Computed values

r²SCAN+U predicts that AlO₆Sc₂V (#146) has an electron density of states mass of 10 m_e, an effective density of conduction states at 300 K of 8.5e+20 per cm³, a distance to the next conduction band of its spin of 0.94 eV, a hole mass of 13 m_e, a hole density of states mass of 16 m_e and an effective density of valence states at 300 K of 1.6e+21 per cm³.
HSE06 gives AlF₇MgNa₂ (#74) a calculated band gap of 9.19 eV.
r²SCAN+U gives HfV3O9 (Cc) a field gradient Vzz (Hf) of -3.81 ×10²¹ V/m², a field gradient's asymmetry (Hf) of 0.52, a quadrupole coupling size (Hf) of 310 MHz and a highest NQR line (Hf) of 64.6 MHz.
r2SCAN predicts that BBaF₆In (#1) has a mean Bader charge (Ba) of 1.75 e, a mean Bader charge (In) of 0.90 e, a mean Bader charge (B) of 2.52 e and a mean Bader charge (F) of -0.86 e.
r²SCAN+rVV10 gives I₆MgPu (#162) a calculated least direct gap of 0.36 eV and a calculated band gap with spin-orbit coupling of 0.54 eV.
r2SCAN gives GeS₅Sr₂Y (#36) a states at the Fermi level per eV per atom of its element (Sr 4d) of 0.006, a states at the Fermi level per eV per atom of its element (Y 4d) of 0.016, a states at the Fermi level per eV per atom of its element (Ge 4s) of 0.10, a states at the Fermi level per eV per atom of its element (Ge 4p) of 0.047 and a states at the Fermi level per eV per atom of its element (S 3p) of 0.026.
r²SCAN+rVV10 shifted to the HSE06 gap predicts that Ag₂Br₆CaLi (#2) has a refractive index at 589 nm (at 30° from a) of 2.02, a refractive index at 589 nm (at 42° from c) of 2.06 and a refractive index at 589 nm (at 61° from a) of 1.94.
r2SCAN gives Y3Ni4Zn2 (Amm2) a field gradient Vzz (Zn) of -2.28 ×10²¹ V/m², a field gradient's asymmetry (Zn) of 0.56, a quadrupole coupling size (Zn) of 6.74 MHz and a highest NQR line (Zn) of 1.92 MHz.
r2SCAN gives AlCuIrZr (#216) (remark: metallic, and in good metals electrons carry most of the heat) a bulk over shear modulus of 4.87, a longitudinal sound speed of 4.76 km/s, a transverse sound speed of 1.91 km/s, a mean sound speed of 2.16 km/s, a Debye temperature of 258 K and a minimum lattice thermal conductivity of 0.77 W/(m K).
r2SCAN gives La₃Mg₂Pd₃ (#193) a colour CIELAB (L*) of 80, a colour CIELAB (a*) of -7, a colour CIELAB (b*) of 14 and a colour CIELAB (C*) of 16.
r²SCAN+rVV10 predicts that C₄H₁₀BaN₈O₆ (#2) has an elastic constant (C11) of 32.0 GPa, an elastic constant (C12) of 25.5 GPa, an elastic constant (C13) of 19.1 GPa, an elastic constant (C22) of 46.5 GPa, an elastic constant (C23) of 14.5 GPa and an elastic constant (C33) of 67.9 GPa.
r2SCAN gives Al₃Au₇Ca₂ (#10) a width of hyperbolic range of 0.00 eV and a mean interband ε2 from 800 to 2500 nm of 43.